DFT results

| Formula | Space group | System | Functional | Result | lab value |
|---|---|---|---|---|---|
| Au3Ag8 | C2/m, No. 12 | (100) surface, 13.1 Å slab | r²SCAN+SOC | vacuum work function 4.32 eV | - |
| NaOsF6 | C2, No. 5 | - | BLYP | net spin moment 0.38 μ_B/atom | - |
| thorium(IV) phosphide | I-43d, No. 220 | - | PBEsol | calculated HOMO-LUMO gap 0.116 eV | - |
| alpha-MoO3 | Pnma | - | HSE06 | calculated largest energy gap near the Fermi level 3.294 eV; calculated HOMO-LUMO gap 3.294 eV | band gap 2.9 eV (direct) |
| L10 CoNi | - | (110) surface, 10.3 Å slab | WC | DOS within ~0.2 eV of E_F 1.260 states/eV per atom; spin polarization near E_F -73.52 %; highest spin magnetic moment among all atomic sites 1.911 Bohr magnetons | - |
| TmFe4Si2 | P42/mnm, No. 136 | - | PBEsol | net spin moment 0.74 μ_B/atom | - |
| Cu2O3 | Fdd2 | (010) surface, 11.9 Å film | HLE16 | E_vac − E_CBM 8.46 eV | - |
| Ti5Pt3 | P-4m2 | Co substituting for Pt (12-fold site), 1 in 12 | r2SCAN | DOS within ~0.4 eV of E_F 0.777 states/eV per atom | - |